## Si (Fd-3m) with Be on 0.781% of the Si sites (3.9×10²⁰ cm⁻³), periodic array of neutral dopants, at the undoped r2SCAN lattice, no spin-orbit coupling
TASK on r2SCAN geometries results
remark: not checked against measurements
calculated band gap of the undoped host: 1.024 eV

## 4H-SiC (P63mc) at a substitutional Pb doping level of 7.6×10²⁰/cm³ (1.56% of C lattice sites), periodic array of neutral dopants, site beside 4 Si (hexagonal), at the undoped r2SCAN lattice, site symmetry 3m, no spin-orbit coupling
DFT-r2SCAN results
remark: not checked against measurements
calculated band gap of the undoped host: 2.605 eV

## GaAlAs2 (P-4m2) with C on 3.12% of the As sites (6.8×10²⁰ cm⁻³), ordered alloy, periodic array of neutral dopants, at the undoped r2SCAN lattice, no spin-orbit coupling
LAK on r2SCAN geometries results
remark: not checked against measurements
calculated band gap of the undoped host: 1.811 eV

## tin-doped GeO2 in the rutile (P42/mnm) structure (Sn on 6.25% of Ge sites, 2.2×10²¹ Sn atoms per cm³), periodic array of neutral dopants, at the undoped r2SCAN lattice, no spin-orbit coupling
LAK on r2SCAN geometries results
remark: not checked against measurements
calculated band gap of the undoped host: 2.866 eV
calculated gap between the doped cell's filled and empty bands (at the sampled k-points): 3.021 eV

## 2H-phase WS2 (P63/mmc) with 1% Cl-for-S substitution (dopant concentration 3.7×10²⁰ cm⁻³), bulk layered crystal, periodic array of neutral dopants, at the undoped r2SCAN+rVV10 lattice, site symmetry m, no spin-orbit coupling
TASK on r2SCAN+rVV10 geometries results
remark: not checked against measurements
calculated band gap of the undoped host: 1.374 eV

## F-43m BP host with tin incorporated at 1.56% of the boron lattice positions (6.7×10²⁰ cm⁻³), periodic array of neutral dopants, at the undoped r2SCAN lattice, no spin-orbit coupling
TASK on r2SCAN geometries results
remark: not checked against measurements
calculated band gap of the undoped host: 1.479 eV

## BN in the cubic F-43m structure with 6.25% of the N atoms replaced by S (5.3×10²¹ cm⁻³), periodic array of neutral dopants, at the undoped r2SCAN lattice, no spin-orbit coupling
DFT-r2SCAN results
remark: not checked against measurements
calculated band gap of the undoped host: 4.990 eV

## diamond (space group Fd-3m) doped with 1.56 at.% substitutional tellurium on carbon sites (2.8×10²¹ atoms/cm³), periodic array of neutral dopants, at the undoped r2SCAN lattice, site symmetry 3m, no spin-orbit coupling
HSE06 on r2SCAN geometries results
remark: not checked against measurements
calculated band gap of the undoped host: 5.295 eV

## 2H-WSe2 (P63/mmc) containing 2.0×10²¹ cm⁻³ substitutional Re_W defects (12.5% of W sites), bulk layered crystal, periodic array of neutral dopants, at the undoped r2SCAN+rVV10 lattice, site symmetry mm2, no spin-orbit coupling
LAK on r2SCAN+rVV10 geometries results
remark: not checked against measurements
calculated band gap of the undoped host: 1.201 eV

## SrTiO3 in the cubic Pm-3m structure with 6.25% of the Ti atoms replaced by Hf (1.0×10²¹ cm⁻³), periodic array of neutral dopants, at the undoped r2SCAN lattice, no spin-orbit coupling
HSE06 on r2SCAN geometries results
remark: not checked against measurements
calculated band gap of the undoped host: 3.306 eV

## F-43m ZnSe host with sodium incorporated at 1.56% of the zinc lattice positions (3.4×10²⁰ cm⁻³), periodic array of neutral dopants, at the undoped r2SCAN lattice, no spin-orbit coupling
LAK on r2SCAN geometries results
remark: not checked against measurements
calculated band gap of the undoped host: 2.322 eV

## F-43m SiGe host with nitrogen incorporated at 0.926% of the germanium lattice positions (2.2×10²⁰ cm⁻³), ordered alloy, periodic array of neutral dopants, at the undoped r2SCAN lattice, site symmetry 3m, no spin-orbit coupling
DFT-r2SCAN results
remark: not checked against measurements
calculated band gap of the undoped host: 0.774 eV